First-principles data

Formula, Symmetry, Method, Result
PdSrN, P4₂/mmc, r2SCAN meta-GGA, maximum ρλ over the transport axes 761 ×10⁻¹⁶ Ω m²
LiHoGe, P-62m, r2SCAN meta-GGA, maximum ρλ over the transport axes 452 ×10⁻¹⁶ Ω m²
Cu₂Pd₂Cr, C2/m, r2SCAN meta-GGA, maximum ρλ over the transport axes 24.7 ×10⁻¹⁶ Ω m²
CoRh2Pt5, Fmmm, r2SCAN meta-GGA, maximum ρλ over the transport axes 8.15 ×10⁻¹⁶ Ω m²; spin polarisation of the current 3 %
Ag3Au5, P-1, r2SCAN meta-GGA, maximum ρλ over the transport axes 13.6 ×10⁻¹⁶ Ω m²
SnPd₂Mg₂, P4/mbm, r2SCAN meta-GGA, maximum ρλ over the transport axes 14.6 ×10⁻¹⁶ Ω m²
YZn2Ga3, P-1, r2SCAN meta-GGA, maximum ρλ over the transport axes 30.5 ×10⁻¹⁶ Ω m²
Zr₄CSb₂As, P3̄m1, r2SCAN meta-GGA, maximum ρλ over the transport axes 26.5 ×10⁻¹⁶ Ω m²
Zn₂Ni₉Ti, P4/mmm, r2SCAN meta-GGA, maximum ρλ over the transport axes 32.9 ×10⁻¹⁶ Ω m²; spin polarisation of the current 9 %
Al₂IrTa, P4/mmm, r2SCAN meta-GGA, maximum ρλ over the transport axes 16.8 ×10⁻¹⁶ Ω m²
BaSr3Ni, Pmn21, r2SCAN+rVV10, maximum ρλ over the transport axes 73.3 ×10⁻¹⁶ Ω m²; spin polarisation of the current -30 %
Ga₇Cu₅Ba, Imm2, r2SCAN meta-GGA, maximum ρλ over the transport axes 17.4 ×10⁻¹⁶ Ω m²
Pd₆Ca₂Ge, P3̄m1, r2SCAN meta-GGA, maximum ρλ over the transport axes 24.4 ×10⁻¹⁶ Ω m²
GdNi5, P6/mmm, r2SCAN meta-GGA, maximum ρλ over the transport axes 12.3 ×10⁻¹⁶ Ω m²; spin polarisation of the current -5 %
IrYH₅, Immm, r2SCAN meta-GGA, maximum ρλ over the transport axes 766 ×10⁻¹⁶ Ω m²
Al₃GaAu₄Y₂, P4̄m2, r2SCAN meta-GGA, maximum ρλ over the transport axes 19.9 ×10⁻¹⁶ Ω m²